{"formula": "amorphous InGaZnO4", "case": "O atom (bonded to 1 In, 1 Ga and 2 Zn; 2.74 Å from the defect) at interstitial H (charge -1; as H on metal; nearest metals Zn at 1.7 Å, Zn at 1.8 Å, In at 2.2 Å, Zn at 2.5 Å and In at 3.2 Å)", "xc": "r2SCAN", "remark": "such values missed their lab check; a learned potential made the glass; usually not the lowest form at this charge", "¹⁷O C_Q [MHz]": -2.13, "electric-field-gradient (EFG) asymmetry η": 0.81}